DFT (PBEsol) predicts that Nb2Ti2CN3 (space group Cmmm, #65) has a lattice constant a of 6.103 Å, a b of 8.657 Å and a unit cell dimension c of 3.057 Å. DFT (r2SCAN) gives Sc2AlB5N8 (space group Cm, #8) (remark: doubtful: the cell and its end members may not have kept one structure) an excess enthalpy over a mechanical mixture of Cm Al3B5N8 and Cm Sc3B5N8 of 50.90 meV per atom. DFT (r2SCAN) predicts that the (110) surface of PtAgCu2 (space group Pmm2, #25) (8.8 Å thin film) has an average nearest-neighbor distance of 2.588 Å, a slab thickness between the outermost nuclei of 6.990 Å and a shortest nearest-neighbor distance of 2.556 Å. DFT (PBEsol) gives InGaAl2S6 (space group Pm, #6) a mean atomic volume of 22.8 Å^3/atom. r²SCAN+rVV10 gives Cr-site Sb in chromium difluoride (space group P21/c, #14) (-1.2% (100) epitaxial strain, dopant fraction 1/12) a net μ_spin per cell of 45 μB and a largest local spin magnetic moment μ_spin of 3.095 μB. DFT (r2SCAN) predicts that cubic potassium silicofluoride has a ΔHf of -3.42 eV per atom. In experiments on it, the formation enthalpy is -2956 kJ/mol (298 K). PET-OMat-S (machine-learned potential) predicts that Ga-site Sn (site 1 of 4) in Ga4AlAs5 (space group R3m, #160) (substitution level 1/12) has a ΔE_sub of 0.92 eV. PET-MAD-S 1.6 (machine-learned potential) gives HfZr3Nb4N8 (space group P-6m2, #187) a mean atomic volume of 11.3 Å^3/atom. MACE-MPA-0+D3(BJ) (machine-learned potential) predicts that a neutral H interstitial in Hf3TiO8 (space group I-42m) (24-atom cell, from the pure elements) has an energy of formation of 0.30 eV. DFT (PBE) predicts that the (110) surface of AuInSn2 (space group P4/mmm) (9.7 Å film) has a work function φ of 4.19 eV. DFT (LDA) gives the (001) surface of zirconium titanate (space group P2/c, #13) (7.7 Å thin film) an ionization energy of 6.36 eV. HSE06@PBE predicts that a neutral In-on-Al antisite defect (site 2 of 2) in InGa2Al5N8 (space group P-42m, #111) (32-atom host supercell) has a calculated largest energy gap near the Fermi level of 3.410 eV and a calculated energy separation between the highest filled and lowest empty states of 3.410 eV. r²SCAN+D3(BJ) gives a neutral vacancy on the W sublattice in NbWS4 (space group P-6m2, #187) (24-atom host supercell) an average DOS within approximately ±0.4 eV of the Fermi level of 0.632 states/eV per atom. HSE06@PBE gives a two-dimensional (2D) nanosheet of antimony(III) sulfide (space group Pnma, #62) (2-layer) a calculated minimum direct band gap of 1.977 eV. Experimentally, bulk Sb2S3 (Pnma) has a smallest direct gap of 1.72 eV (single crystal, optical absorption). HSE06@PBE predicts that the (100) surface of anhydrous zinc sulfate (space group I-4, #82) (5.0 Å thin film) has a conduction band minimum below the vacuum level of 3.50 eV. DFT (r2SCAN) gives KAg3H2N2 (space group R3m, #160) (remark: doubtful: it includes the strain energy of another functional's geometry) a ΔHf of 0.59 eV per atom. DFT (PBEsol) gives a neutral vacancy on the Li sublattice (next to 10 Li and 4 Mg) in Li3Mg2 (space group P-1, #2) (Li-rich case, periodic cell with 35 atoms) (remark: doubtful: it includes the strain energy of another functional's geometry) an energy of formation of 0.72 eV. PBE+D3(BJ) predicts that a neutral vacancy on the Se sublattice (site 1 of 2) in Hf2SSeTe2 (space group Cm, #8) (24-atom host supercell) has an average outward displacement of the defect's nearest neighbors of -0.007 Å and a maximum host-atom displacement of 0.056 Å. DFT (PBE) gives InAlGa2P4 (space group Cm, #8) a mean atomic volume of 22.2 Å^3/atom. DFT (PBEsol) gives LuThAl6 (space group P-6m2) (remark: doubtful) an excess enthalpy over a mechanical mixture of P63/mmc ThAl3 and P63/mmc LuAl3 of 17.78 meV per atom. PBE+D3(BJ) predicts that P substituting for Te in Sn2S3Te (space group P3m1) (1 in 4) has a lattice constant a of 3.707 Å, a unit cell dimension c of 12.11 Å, an average distance from the dopant site to its 3 nearest neighbors of 2.568 Å and a change in average atomic volume of -1.386 %. DFT (PBE) gives Ge-site Si (next to 3 Pd and 6 Ti) in TiPdGe (space group P31m, #157) (substitution level 1/9) a lattice constant a of 6.627 Å, a unit cell dimension c of 3.737 Å, an average distance from the dopant site to its 9 nearest neighbors of 2.619 Å and a change in average atomic volume of -0.515 %. HSE06@PBE predicts that Si5GeN8 (space group Pm) has a calculated largest energy gap near the Fermi level of 5.634 eV and a calculated energy separation between the highest filled and lowest empty states of 5.634 eV. vdW-DF-cx predicts that Li4AgCuBi2 (space group R3m, #160) has an average DOS within approximately ±0.4 eV of the Fermi level of 0.077 states/eV per atom. DFT (PBE) predicts that In2GaAl3P6 (space group P31m) has a ΔHf of -0.44 eV per atom. DFT (PBE) predicts that a neutral Ta vacancy in ZrTaC2 (space group R-3m) (28-atom cell) has an average outward displacement of the defect's nearest neighbors of 0.111 Å and a maximum host-atom displacement of 0.119 Å. PET-OMat-S (machine-learned potential) gives BaCa2Sb2 (space group P-3m1, #164) a ΔHf of -1.05 eV per atom. rSCAN predicts that Ti2FeCoO6 (space group R3, #146) (remark: doubtful: it includes the strain energy of another functional's geometry) has a ΔHf of -2.55 eV per atom. DFT (PBEsol) gives the (11-20) surface of VGe2Sb (space group R3m, #160) (3.6 Å thin film) a calculated electronic band gap of 0.29 eV. DFT (PBEsol) predicts that a neutral Si vacancy (next to 1 Si and 3 Sn) in Si3Ge2Sn (space group P3m1) (24-atom cell, from the pure elements) has an energy of formation of 1.24 eV. DFT (LDA) gives a sheet of HfNbS4 (space group P2/m) (2 layers) an average DOS within approximately ±0.2 eV of the Fermi level of 0.409 states/eV per atom. DFT (PBEsol) gives Ta2As3P (space group Cm, #8) a mean atomic volume of 17.2 Å^3/atom.